When unstrained NiPt (disordered, Fm-3m) is measured, the saturation moment per atom is 0.25 μB (disordered, vibrating sample magnetometer).
Task: estimate the DFT (r2SCAN) result for cubic NiPt (No. 221) (using the NiAl cell parameters).
Answer: magnetic moment 0.57 μB/atom